Q: What does PBEsol give for Cl solute at the Σ5(210)[001] STGB in fcc Au (solute concentration at the boundary of 1 atom/0.76 nm²) (remark: the same calculation in r2SCAN missed its lab check)?
A: The segregation energy from a substitutional site in bulk Au (negative if bound) (most stable site) is -0.86 eV.